Simulation summary

bare ruthenium(10-10), full inhibitor layer of (dimethylamino)trimethylsilane (bound by SiMe3(NMe2) → SiC5H14N* + ½ H2), 0.92 nm² cell, 2.2 molecules per nm² / r²SCAN+rVV10 / electron work function: 3.41 eV